Computed values

ordered Ba$_{0.5}$Ca$_{0.5}$TiO$_3$ [P4/mmm]; PW91; energy of formation: -3.28 eV/atom
TiNbRu$_2$ [P4/mmm]; DFT-PBEsol; energy of formation: -0.48 eV/atom